| Crystal | Symmetry | Case | Theory | Volume [Å³ per atom] |
|---|---|---|---|---|
| Pu4As3P | Pm-3m | +0.5% biaxial strain in the (001) plane | PBEsol | 23.6 |